## IrSc₆O₁₂ (R-3)
r²SCAN results
magnetic moment: 0.16 μB/atom

## MoTi₃N₂ (C2/m), (100) surface, 8.5 Å film
rev-vdW-DF2 results
remark: doubtful: it includes the strain energy of another functional's geometry
surface energy γ: 1.94 J m⁻²

## In₂Ni₆N (Fm-3m)
PBEsol results
average DOS within approximately ±0.4 eV of the Fermi level: 0.621 states/eV per atom

## Ir₃Si (I4/mcm), vanadium-for-Si substitution, 1 in 8
r²SCAN results
a: 5.247 Å
unit-cell edge length c: 7.992 Å
average bond length at the dopant site (8 nearest neighbors): 2.539 Å
relative change in volume per atom: 0.272 %

## InHf₄Te₈ (R-3m), neutral Teᵢ center, 52-atom cell
r2SCAN+rVV10 results
average DOS within approximately ±0.4 eV of the Fermi level: 0.334 states/eV per atom

## MoNiB2 (Pnma)
PBEsol results
elastic-constant Debye temperature TD: 711.4 K

## AlGa₂B₅N₈ (Pm), neutral V_{B} center (site 2 of 5), 32-atom cell, from the pure elements
PBEsol results
defect formation enthalpy ΔHf: 6.55 eV

## Al₄CuAg₂ (Imm2), (110) surface, 11.3 Å film
HSE06 results
average DOS within approximately ±0.2 eV of the Fermi level: 0.262 states/eV per atom

## SnW₃S₇Se (P3m1), As_{S} center (site 7 of 7), 1 in 21
rev-vdW-DF2 results
remark: doubtful: it includes the strain energy of another functional's geometry
ΔE_sub: 2.07 eV

## β-cristobalite SiO₂ (I-42d)
DD-RSH-CAM results
calculated E_gap: 11.05 eV
experimental value: SiO2 (quartz, P3121): band gap = 9.0 eV (approximate)

## AuCoS2 (P2/c), (010) surface, 16.6 Å film
r2SCAN+rVV10 results
surface energy γ: 0.93 J m⁻²

## TaMo3 (Fm-3m), (110) surface, 13.4 Å film
r2SCAN+SOC results
workfunction: 4.53 eV

## HfYBa₂O₆ (Fm-3m), Mo_{Hf} center, 1 in 4
HSE06 results
remark: doubtful: the cells may be in different spin or electronic states, so their differences needn't come from the stated change
ΔE_sub: -1.49 eV

## L12 Rh₃V, Ti_{V} center, 1 in 8
PET-OMAD-S (machine-learned potential) results
ΔE_sub: -1.06 eV

## TaHfSi₂C₄ (P3m1), (11-20) surface, 6.5 Å film
HSE06 results
E_vac − E_VBM: 4.12 eV

## InGeTe₃ (P-31m)
rVV10 results
lowest q = 0 optical phonon frequency ν_opt (minus sign if imaginary): 19.27 cm-1

## α-AuTi, Zr_{Au} center, 1 in 16
PBEsol results
ΔE_sub: 1.32 eV

## Zn₃Y, (001)-oriented film, about 10 Å thick
HSE06 results
calculated E_gap: 0.00 eV

## Mg₂SSe (I-42d), (110) surface, 8.2 Å film
GAM results
surface energy γ: 0.50 J m⁻²

## Fe₅USi₃ (P4/mmm), Ge_{Si} center (8-fold site), 1 in 12
PBEsol results
remark: doubtful
a: 3.879 Å
unit-cell edge length c: 7.470 Å
average bond length at the dopant site (8 nearest neighbors): 2.427 Å
relative change in volume per atom: 0.577 %

## Y₄TeSe₂ (R-3m), neutral Seᵢ center, 28-atom cell
r²SCAN results
largest atomic shift in the host crystal: 0.152 Å

## PtLi₂O₃ (C2/m)
PBEsol results
compression modulus: 112 GPa

## Sn₂In₃AgS₈ (R3m), Te_{S} center (next to 1 Ag, 2 In and 1 Sn), 1 in 16
PBEsol results
ΔE_sub: 0.67 eV

## Nb₃Be₂ (P4/mbm), Mo_{Nb} center (12-fold site), 1 in 18
r²SCAN results
a: 6.487 Å
unit-cell edge length c: 3.359 Å
average bond length at the dopant site (12 nearest neighbors): 2.788 Å
relative change in volume per atom: -0.736 %